First-principles data

- Hf2CoGe2 (space group P4/mbm), (100) surface, 9.3 Å film: r²SCAN+rVV10 surface energy σ 2.04 J/m^2
- Y2GaTe (space group Cmcm), (001) surface, 8.2 Å film: r2SCAN surface energy σ 1.09 J/m^2
- Sc3Pd2 (space group #148), Hf replacing Sc (Hf_Sc) (10-fold site), 1 in every 18 substituted: r2SCAN D(E) averaged from about 0.4 eV below to about 0.4 eV above E_F 1.013 states/eV per atom
- TaMnPt6 (space group P4/mmm): PBEsol calculated band gap 0.00 eV
- H2CuFe2As2O10 (space group #2): r²SCAN+rVV10 (remark: not the ground state) calculated largest gap near E_F 1.508 eV, calculated gap between the highest occupied and lowest unoccupied levels 1.508 eV
- YIrZn (space group #63): PET-OMAD-S (machine-learned potential) G_H 46.70 GPa, modulus of elasticity (Hill average) 124.0 GPa, isotropic Poisson ratio (VRH) 0.328, longitudinal sound speed in the polycrystalline material 4.183 km/s, polycrystalline transverse sound velocity 2.116 km/s, Θ_D (elastic) 267.6 K
- Fr3As (space group #194), neutral vacancy on the As sublattice (V_As), 24-atom supercell, As-rich conditions: PBEsol formation enthalpy 1.52 eV
- Ca2ZnCdAsP (space group #6): PBEsol electron effective mass m* 0.33 m_0
- Zr3Se2Te4 (space group #164), neutral vacancy on the Zr sublattice (V_Zr) (next to 6 Te), 36-atom supercell, referenced to the pure elements: r²SCAN+rVV10 (remark: doubtful: it includes the strain energy of another functional's geometry) formation enthalpy 5.42 eV
- Rb2SnZn2Te4 (space group #12), (010) facet, slab thickness = 6.7 Å: HISS+SOC calculated lowest direct band-gap energy E_dir 1.769 eV
- W3S4Te2 (space group Cm), sheet, 2 layers: HSE06+D3(BJ) (remark: doubtful) E_vac − E_CBM 3.00 eV
- CdAlSbS (space group #160), (11-20) facet, slab thickness = 8.5 Å: HISS calculated lowest direct band-gap energy E_dir 2.397 eV
- RuNiAl12 (space group #38), neutral Ru antisite on the Al site (Ru_Al) (next to 10 Al and 1 Ru), 42-atom supercell, referenced to the pure elements: r2SCAN formation enthalpy -1.80 eV
- Ta4C2SiGe (space group #187): r2SCAN lattice parameter along the a axis 3.237 angstrom, c lattice constant 12.29 angstrom
- Pb2Mg2As2O8ClF (space group #5): SCAN+rVV10 (remark: doubtful: it includes the strain energy of another functional's geometry) mixing enthalpy with respect to C2/c PbMgAsO4F and C2/c PbMgAsO4Cl 10.32 meV/atom
- CaFe2Si2 (space group #139), neutral vacancy on the Si sublattice (V_Si), supercell of 25 atoms: HSEsol D(E) averaged from about 0.4 eV below to about 0.4 eV above E_F 0.368 states/eV per atom, spin polarization near the Fermi level -4.00 %, net spin magnetization integrated over the cell 25.33 μ_B, maximum site-projected spin moment 2.922 μ_B